Crystal; System; Method; Remark; Result
amorphous SiO₂ surface with an OH density of 4.1 nm⁻²; "bis(ethylcyclopentadienyl)ruthenium adsorbed on a full inhibitor layer of bis(dimethylamino)dimethylsilane (bound by SiMe2(NMe2)2 + H* → SiC4H12N* + C2H7N; 2.1 per nm²), less one molecule per cell,, surface cell area 1.45 nm²"; transition-state theory on rev-vdW-DF2//r2SCAN+rVV10; "not checked against measurements; one patch of a glass that a learned potential made; the reference layer relaxed to a lower form; the slab has a lower form; with estimated vibrations"; "activation energy of non-dissociative desorption at 250 °C (Arrhenius) 0.76 eV; common logarithm of k_des in s⁻¹ for the molecularly adsorbed species leaving intact at 150 °C 9.2; common logarithm of k_des in s⁻¹ for the molecularly adsorbed species leaving intact at 250 °C 10.9; common logarithm of k_des in s⁻¹ for the molecularly adsorbed species leaving intact at 350 °C 12.1"
amorphous Al₂O₃ surface with an OH density of 7.2 nm⁻²; "H2 adsorbed on a full inhibitor layer of iodoethane (bound by EtI + H* → C2H5* + HI; 4.5 per nm²), surface cell area 1.11 nm²"; transition-state theory on r2SCAN+rVV10; "this method missed its lab check on layers' densities and losses; one patch of a glass that a learned potential made; the slab has a lower form"; "activation energy of non-dissociative desorption at 250 °C (Arrhenius) 0.02 eV; log10 A (s⁻¹), molecular desorption, 250 °C 13.2; common logarithm of k_des in s⁻¹ for the molecularly adsorbed species leaving intact at 150 °C 12.9; common logarithm of k_des in s⁻¹ for the molecularly adsorbed species leaving intact at 250 °C 13.0; common logarithm of k_des in s⁻¹ for the molecularly adsorbed species leaving intact at 350 °C 13.0; common logarithm of k_des in s⁻¹ for the molecularly adsorbed species leaving intact at 450 °C 13.0"
amorphous Si₃N₄ with surface densities of 4.3 NH₂ and 4.3 NH per nm²; "bis(ethylbenzene)molybdenum adsorbed on a full inhibitor layer of butanal (bound by butanal → C4H8O*; 0.9 per nm²), surface cell area 1.16 nm²"; transition-state theory on r2SCAN+rVV10; "not checked against measurements; crowded by its periodic images; one patch of a glass that a learned potential made; the slab has a lower form; with estimated vibrations"; "activation energy of non-dissociative desorption at 250 °C (Arrhenius) 1.00 eV; log10 A (s⁻¹), molecular desorption, 250 °C 18.4; common logarithm of k_des in s⁻¹ for the molecularly adsorbed species leaving intact at 150 °C 6.5; common logarithm of k_des in s⁻¹ for the molecularly adsorbed species leaving intact at 250 °C 8.8; common logarithm of k_des in s⁻¹ for the molecularly adsorbed species leaving intact at 350 °C 10.3"
bare Ru(0001); "(benzene)(1,3-cyclohexadiene)ruthenium adsorbed on a full inhibitor layer of bis(dimethylamino)dimethylsilane (bound by SiMe2(NMe2)2 → SiC6H17N2* + ½ H2; 1.9 per nm²), 1.57 nm² cell"; transition-state theory on optB88-vdW//r2SCAN+rVV10; "not checked against measurements; with estimated vibrations"; "activation energy of non-dissociative desorption at 250 °C (Arrhenius) 0.79 eV; common logarithm of k_des in s⁻¹ for the molecularly adsorbed species leaving intact at 150 °C 8.5; common logarithm of k_des in s⁻¹ for the molecularly adsorbed species leaving intact at 250 °C 10.3; common logarithm of k_des in s⁻¹ for the molecularly adsorbed species leaving intact at 350 °C 11.5"
bare W(110) surface; "MoOF4 adsorbed on a full inhibitor layer of (dimethylamino)trimethylsilane (bound by SiMe3(NMe2) → SiC5H14N* + ½ H2; 2.0 per nm²), less one molecule per cell,, surface cell area 1.48 nm²"; transition-state theory on rev-vdW-DF2//r2SCAN+rVV10; "not checked against measurements; with estimated vibrations"; "activation energy of non-dissociative desorption at 400 °C (Arrhenius) 4.04 eV; common logarithm of k_des in s⁻¹ for the molecularly adsorbed species leaving intact at 250 °C -20.4; common logarithm of k_des in s⁻¹ for the molecularly adsorbed species leaving intact at 400 °C -11.7; common logarithm of k_des in s⁻¹ for the molecularly adsorbed species leaving intact at 550 °C -6.2"
bare Mo(110) surface; "MoCl5 adsorbed on a full inhibitor layer of bis(dimethylamino)dimethylsilane (bound by SiMe2(NMe2)2 → SiC6H17N2* + ½ H2; 2.0 per nm²), less one molecule per cell,, surface cell area 1.54 nm²"; transition-state theory on rev-vdW-DF2//r2SCAN+rVV10; "not checked against measurements; its electronic state is in doubt; the inhibitors move aside, over an unknown barrier; with estimated vibrations"; "activation energy of non-dissociative desorption at 400 °C (Arrhenius) 6.23 eV; common logarithm of k_des in s⁻¹ for the molecularly adsorbed species leaving intact at 250 °C -42.0; common logarithm of k_des in s⁻¹ for the molecularly adsorbed species leaving intact at 400 °C -28.6; common logarithm of k_des in s⁻¹ for the molecularly adsorbed species leaving intact at 550 °C -20.1"
amorphous HfO₂ surface with an OH density of 6.7 nm⁻²; "HfCl4 adsorbed on a full inhibitor layer of ethanethiol (bound by EtSH + OH* → C2H5S* + H2O; 3.3 per nm²), less one molecule per cell,, surface cell area 1.19 nm²"; transition-state theory on HSE06-D3(BJ)//r2SCAN+rVV10; "not checked against measurements; one patch of a glass that a learned potential made; with estimated vibrations"; "activation energy of non-dissociative desorption at 250 °C (Arrhenius) 2.35 eV; common logarithm of k_des in s⁻¹ for the molecularly adsorbed species leaving intact at 150 °C -9.8; common logarithm of k_des in s⁻¹ for the molecularly adsorbed species leaving intact at 250 °C -4.4; common logarithm of k_des in s⁻¹ for the molecularly adsorbed species leaving intact at 350 °C -0.8"
clean (100) surface of TiN; "bis(ethylcyclopentadienyl)ruthenium adsorbed on a full inhibitor layer of 3-hexyne (bound by hexyne → C6H9* + ½ H2; 2.8 per nm²), surface cell area 1.78 nm²"; transition-state theory on rev-vdW-DF2//r2SCAN+rVV10; "not checked against measurements; its electronic state is in doubt; with estimated vibrations"; "activation energy of non-dissociative desorption at 250 °C (Arrhenius) 0.54 eV; common logarithm of k_des in s⁻¹ for the molecularly adsorbed species leaving intact at 150 °C 11.7; common logarithm of k_des in s⁻¹ for the molecularly adsorbed species leaving intact at 250 °C 13.0"
hydroxylated (1̄11) surface of monoclinic ZrO₂, with 4.5 bridging OH groups per nm²; tetrakis(dimethylamido)hafnium adsorbed, surface cell area 1.33 nm²; transition-state theory on optB88-vdW//r2SCAN+rVV10; "not checked against measurements; includes a rearrangement of the surface"; "activation energy of non-dissociative desorption at 250 °C (Arrhenius) 2.59 eV; common logarithm of k_des in s⁻¹ for the molecularly adsorbed species leaving intact at 150 °C -5.6; common logarithm of k_des in s⁻¹ for the molecularly adsorbed species leaving intact at 250 °C 0.3; common logarithm of k_des in s⁻¹ for the molecularly adsorbed species leaving intact at 350 °C 4.3; common logarithm of k_des in s⁻¹ for the molecularly adsorbed species leaving intact at 450 °C 7.2"
amorphous MoO₃ with 4.1 × 10¹⁴ OH/cm² (model of Mo native oxide); MoCl5 adsorbed, surface cell area 1.46 nm²; transition-state theory on HSE06-D3(BJ)//r2SCAN+rVV10; "not checked against measurements; one patch of a glass that a learned potential made"; "activation energy of non-dissociative desorption at 250 °C (Arrhenius) 0.85 eV; common logarithm of k_des in s⁻¹ for the molecularly adsorbed species leaving intact at 150 °C 7.3; common logarithm of k_des in s⁻¹ for the molecularly adsorbed species leaving intact at 250 °C 9.3; common logarithm of k_des in s⁻¹ for the molecularly adsorbed species leaving intact at 350 °C 10.6; common logarithm of k_des in s⁻¹ for the molecularly adsorbed species leaving intact at 450 °C 11.5"
bare Cu(111) surface; "RuO4 adsorbed on a full inhibitor layer of hexanethiol (bound by HexSH → C6H13S* + ½ H2; 6.1 per nm²), surface cell area 1.48 nm²"; transition-state theory on rev-vdW-DF2//r2SCAN+rVV10; "not checked against measurements; the adsorbed precursor has a lower state, perhaps behind a barrier; with estimated vibrations"; "activation energy of non-dissociative desorption at 250 °C (Arrhenius) 0.56 eV; common logarithm of k_des in s⁻¹ for the molecularly adsorbed species leaving intact at 150 °C 8.7; common logarithm of k_des in s⁻¹ for the molecularly adsorbed species leaving intact at 250 °C 10.0; common logarithm of k_des in s⁻¹ for the molecularly adsorbed species leaving intact at 350 °C 10.9"
OH-terminated a-WO₃ (4.1 OH/nm²) as a model for tungsten native oxide; bis(acetylacetonato)dicarbonylruthenium adsorbed, surface cell area 1.46 nm²; transition-state theory on optB88-vdW//r2SCAN+rVV10; "not checked against measurements; one patch of a glass that a learned potential made"; "activation energy of non-dissociative desorption at 250 °C (Arrhenius) 1.40 eV; common logarithm of k_des in s⁻¹ for the molecularly adsorbed species leaving intact at 150 °C 3.6; common logarithm of k_des in s⁻¹ for the molecularly adsorbed species leaving intact at 250 °C 6.8; common logarithm of k_des in s⁻¹ for the molecularly adsorbed species leaving intact at 350 °C 9.0; common logarithm of k_des in s⁻¹ for the molecularly adsorbed species leaving intact at 450 °C 10.5"
amorphous TiO₂ surface with an OH density of 4.1 nm⁻²; MoF6 adsorbed, surface cell area 1.46 nm²; transition-state theory on HSE06-D3(BJ)//r2SCAN+rVV10; "not checked against measurements; one patch of a glass that a learned potential made"; "activation energy of non-dissociative desorption at 250 °C (Arrhenius) 0.74 eV; common logarithm of k_des in s⁻¹ for the molecularly adsorbed species leaving intact at 150 °C 9.4; common logarithm of k_des in s⁻¹ for the molecularly adsorbed species leaving intact at 250 °C 11.1; common logarithm of k_des in s⁻¹ for the molecularly adsorbed species leaving intact at 350 °C 12.2; common logarithm of k_des in s⁻¹ for the molecularly adsorbed species leaving intact at 450 °C 13.0"